r2SCAN, of the electrons alone, at long wavelengths predicts that Mo2 O8 Rb1 Y1 [Pbcn] has a n of 1.797 and a birefringence Δn of 0.098. r2SCAN, of the electrons alone, at long wavelengths predicts that S4 Si1 Sr2 [P2_1] has a n of 2.084 and a birefringence Δn of 0.010. r2SCAN, of the electrons alone gives Au2 Se1 [Pn-3m] a n of 2.557 and a birefringence Δn of 0.000. r2SCAN, of the electrons alone, at long wavelengths predicts that RbBrF6 (rubidium hexafluorobromate(V)) [R-3m] has a n of 1.530 and a birefringence Δn of 0.031. r2SCAN, of the electrons alone, at long wavelengths predicts that delafossite YCuO2 [R-3m] has a n of 2.152 and a birefringence Δn of 0.157. r2SCAN, of the electrons alone, at long wavelengths predicts that La1 O9 Pa3 [P3m1] has a n of 2.318 and a birefringence Δn of 0.012. r2SCAN, of the electrons alone, at long wavelengths gives ThTi2O6 (thorium titanate) [C2/c] a n of 2.290 and a birefringence Δn of 0.219. r2SCAN, of the electrons alone, at long wavelengths gives Cl1 O3 Rb1 U1 [P2_1/m] a n of 1.822 and a birefringence Δn of 0.349.